Formula	System	Theory	Remark	Ground-state Bader charge of O [e]	Bader charge on O in the core-hole state, including the charge of the hole [e]
amorphous SiO2 surface at a coverage of 4.1 OH per nm²	surface O atom (bonded to Si, and to Si of the adsorbate; 0.4 Å below the adsorbate-free surface's top heavy atom) beside the adsorbed product of the step O-H* + SiMe2(NMe2)2 → O-SiMe2(NMe2)* + HNMe2, adsorbate coverage of 0.69 per nm²	r2SCAN on r2SCAN+rVV10 geometries	one small patch, and a learned potential made the glass; the surface is metastable, as it has a lower form; the product may have lower forms	-1.63	-0.90